Calculated properties

monoclinic As4LaSc3Te4 (Pm, monoclinic) by DFT-HSE06 → mean distance from Sc to its 9 nearest neighbours 3.018 Å, mean distance from La to its 9 nearest neighbours 3.186 Å